Calculations on serrabrancaite (MnPO4·H2O) with r²SCAN+U yield an E_hull of 0.0 meV atom⁻¹ and a density of 3.13 g cm⁻³.